First-principles data

| compound | space group | case | functional | result |
|---|---|---|---|---|
| ferruccite (NaBF4) | Cmcm | (001) surface, 6.9 Å film | HSE06@PBE | electron affinity χ 1.1 eV |
| LiSbSe2 | - | substitutional S impurity at the Se site (6-fold site) in a sheet, 1 of 16 replaced | PBE | calculated HOMO-LUMO energy gap ΔEHL 0.154 eV |